Calculated properties

We ran HSE06 hybrid DFT on Mn substituting for Al (next to 8 Al and 4 Ti) in TiAl2 [I41/amd] (1 in 16) and found that its density of states N(E) averaged over approximately EF ± 0.4 eV is 0.341 states/eV per atom, its spin polarization ratio near the Fermi energy is -4.17 %, its net spin magnetization integrated over the cell is 3.083 μ_B and its maximum local spin moment is 3.816 μ_B.

We ran SG4 on Pd substituting for Ga in hexagonal GaTe [P63/mmc] (1 in 16) (remark: doubtful: it includes the strain energy of another functional's geometry) and found that its energy of substitution is 1.0 eV.

We ran r2SCAN meta-GGA on a neutral Pt vacancy (site 1 of 2) in NbPt3 [I4/mmm] (36-atom cell) and found that its mean outward displacement of first-shell atoms from the defect site is -0.050 Å and its maximum host-atom displacement is 0.054 Å.

When Zn₂Ca₃Ge₄ [C2/m] is calculated with HSEsol, the density of states N(E) averaged over approximately EF ± 0.2 eV is 0.153 states/eV per atom.

We ran vdW-DF-C09 on an atomically thin sheet of In₂BiSb₃Te₉ [Cm] (N = 2 layers) and found that its E_vac − E_VBM is 5.0 eV.

When a Bi-on-Se substitution (site 2 of 2) in Li₂KRbSe₂ [P4mm] (substituted fraction x = 1/8) is calculated with DFT (PBEsol), the net spin magnetization integrated over the cell is 1 μ_B and the maximum local spin moment is 0.348 μ_B.

We ran DFT (PBEsol) on K₂I₃Br [C2/m] and found that its crystal density is 3.004 g cm⁻³, its avg. NN distance rNN is 3.110 Å, its cell length a is 9.525 Å, its length of lattice vector b is 5.200 Å, its c-axis lattice parameter is 12.76 Å and its angle β between the conventional lattice vectors a and c is 109.4 °.

When a Te-on-S substitution (next to 1 Sn and 2 Ti) in a sheet of SnTi₂Hf₂S₁₀ (substituted fraction x = 1/30) is calculated with WC (remark: doubtful: it includes the strain energy of another functional's geometry), the energy of substitution is 0.9 eV.

We ran r²SCAN+rVV10 on Ag substituting for Au in La2Ni4AuSb3 [P-4m2] (1 in 4) and found that its density of states N(E) averaged over approximately EF ± 0.4 eV is 0.538 states/eV per atom.

When the (100) face of Zn₂Rh₂Ba [I4/mmm] (film thickness 4.5 Å) is calculated with DFT (PBEsol), the specific surface energy is 1.0 J/m².

When the (100) face of Zn₂Cd₃Te₅ [I4̄m2] (film thickness 4.5 Å) is calculated with r2SCAN meta-GGA, the specific surface energy is 0.2 J/m².

When a neutral Ge-on-Au antisite (4-fold site) in Au₃MnLa₂Ge₄ [P4̄m2] (periodic cell with 30 atoms) is calculated with HSE06 hybrid DFT, the density of states N(E) averaged over approximately EF ± 0.4 eV is 0.309 states/eV per atom, the spin polarization ratio near the Fermi energy is -13.25 %, the net spin magnetization integrated over the cell is 13.58 μ_B and the maximum local spin moment is 4.327 μ_B.

We ran HSE12s on the (0001) face of 1T-NiLi₂O₂ (film thickness 14.8 Å) and found that its EA is 0.8 eV.

We ran optB86b-vdW on a Hf-on-Ta substitution (14-fold site) in Al₃Ta₅ [Fmmm] (substituted fraction x = 1/20) and found that its density of states N(E) averaged over approximately EF ± 0.4 eV is 0.538 states/eV per atom.

When Ga₄In₅Zn [C2/m] is calculated with r²SCAN+D3(BJ)-ATM, the ΔHf is 0.1 eV per atom.

When Cd2SiGeP2As2 [P1] is calculated with DFT-LDA (remark: doubtful: it includes the strain energy of another functional's geometry), the energy of mixing ΔE_mix (reference states: CdSiPAs and CdGePAs, both in space group Cc) is -0.342 meV/atom.

We ran DFT (PBEsol) on a Ge-on-Al substitution (6-fold site) in Al₃Cu₂ [P3̄m1] (substituted fraction x = 1/18) and found that its density of states N(E) averaged over approximately EF ± 0.4 eV is 0.281 states/eV per atom.

When a Zr-on-Y substitution (6-fold site) in Y₈CP₃Se₃ [R3̄m] (substituted fraction x = 1/16) is calculated with r2SCAN meta-GGA, the density of states N(E) averaged over approximately EF ± 0.4 eV is 0.458 states/eV per atom.

We ran r2SCAN meta-GGA on the neutral Cu vacancy (16-fold site) in Cu₅Sc [F4̄3m] (periodic cell with 48 atoms) (remark: doubtful: a label or description may not fit the structure that was computed) and found that its density of states N(E) averaged over approximately EF ± 0.4 eV is 0.497 states/eV per atom.

We ran r²SCAN+SOC on Mg2Sc2Pd5Pt7 [I-42m] and found that its density of states N(E) averaged over approximately EF ± 0.4 eV is 0.766 states/eV per atom.

We ran rVV10 on an atomically thin sheet of VMg₂I₆ [C2/m] (1-layer) and found that its ΔHf is -1.1 eV per atom.

When Cu3AsS4 [I-42m] is calculated with r2SCAN meta-GGA, the density of states N(E) averaged over approximately EF ± 0.4 eV is 0.178 states/eV per atom.

We ran HSE06 hybrid DFT on GaInSc₄ON₅ [P1] (close dopant pair) (remark: doubtful: the k-mesh, or the interpolation on it, may be too coarse) and found that its theoretical largest energy gap near the Fermi level is 2.070 eV.

When CrPd14Te [P4/mmm] is calculated with PBEsol+DMFT, the largest long-lived d-shell local moment in the paramagnetic state is 4.407 μ_B and the max. d-shell μ_inst is 4.482 μ_B.

We ran HSE06 hybrid DFT on In4GaP2As3 [C2] and found that its theoretical largest energy gap near the Fermi level is 0.910 eV and its theoretical E_LUMO − E_HOMO is 0.910 eV.

We ran HSE06 hybrid DFT on the (010) face of Sn₆AsTe₃S₂ [C2/m] (film thickness 12.7 Å) and found that its theoretical bandgap is 0.0 eV.

When InCr₂S₄ [I4₁/amd] is calculated with r2SCAN meta-GGA, the density of states N(E) averaged over approximately EF ± 0.4 eV is 0.368 states/eV per atom, the spin polarization ratio near the Fermi energy is 73.83 % and the maximum local spin moment is 3.217 μ_B.

We ran optPBE-vdW on the (101) face of TaCaGe [P4/nmm] (film thickness 10.8 Å) (remark: doubtful: it includes the strain energy of another functional's geometry) and found that its specific surface energy is 1.7 J/m².

When the (112̄0) face of Ga₂In₃PSb₄ [R3m] (film thickness 4.4 Å) is calculated with DFT (PBEsol), the specific surface energy is 0.3 J/m².

When a sheet of SrO4Cl2 [Ccce] (1 layer) is calculated with HSEsol, the E_vac − E_VBM is 5.8 eV.

When a S-on-I substitution in H₆AlO₄I [C2/c] (substituted fraction x = 1/4) is calculated with DD-r²SCANH, the theoretical E_LUMO − E_HOMO is 4.511 eV, the net spin magnetization integrated over the cell is 1 μ_B and the maximum local spin moment is 0.526 μ_B.

When Cs3Ag3P2 [R-3m] is calculated with HSE06 hybrid DFT, the theoretical largest energy gap near the Fermi level is 2.137 eV and the theoretical E_LUMO − E_HOMO is 2.137 eV.